Ga5AlN6 (Cm) by DFT (PBEsol) -> electron effective mass m* 0.19 mₑ
Cl2Sr2Te (Ibam) by HSE06@PBE -> computed band gap Eg 3.36 eV
BaGeHSc (P-6m2) by HSE06 hybrid DFT (remark: doubtful: the gap is so narrow that the bands may be crossed or inverted) -> computed lowest direct bandgap 0.706 eV
ordered Si0.5Ge0.5 (Pmma), (010)-plane biaxial strain: -2% by GFN1-xTB (tight binding) -> softest optical mode frequency at q = 0 (negative if unstable) 77.87 1/cm
SnGeSi2O8 (Imm2), +1% biaxial strain in the (010) plane by DFT-LDA -> electron effective mass m* 0.30 mₑ
Ag2NiPd (Pmmm), (010)-plane biaxial strain: +1.6% by RPBE -> net magnetization 0.12 μB/atom
BaN2Na4 (I41/amd), under 4 GPa by DFT (PBE) -> (V − V0)/V0 -9.716 %
ordered W0.5Mo0.5Se2 (P-6m2), (0001)-plane biaxial strain: +1.6% by GFN1-xTB (tight binding) (remark: doubtful: it relaxed to a cell whose proportions differ from the given one's by over 8%; without LO-TO splitting) -> top zone-centre optical mode 298 1/cm